Simulation summary

- AlH(CH3)2 on Al-terminated NiAl(100): detailed balance with unit sticking on rev-vdW-DF2 (remark: this method missed its lab check on binding energies; some starts fell apart, so it may be short-lived) base-10 logarithm of the desorption rate constant in s⁻¹ at 200 °C -4.7, base-10 logarithm of the desorption rate constant in s⁻¹ at 300 °C -0.8, base-10 logarithm of the desorption rate constant in s⁻¹ at 400 °C 1.9